1. an N dangling bond (backed by two Ga and one Al) near the interface of Si3N4 on the polar faces of Al0.25Ga0.75N, 0.8 Å into the Al0.25Ga0.75N from interface 2, the N face, (000-1), of Al0.25Ga0.75N against Si3N4, total charge +1, reaction: N-H + H on an anion → bare N + H2: HSE06 hybrid DFT (remark: one path at one site in one model; an end point may not be fully relaxed; the path dips below its start; not checked against measurements) energy of the initial state relative to the neutral dangling bond alone, H2 in the gas and a hole at the valence edge of Al0.25Ga0.75N -6.19 eV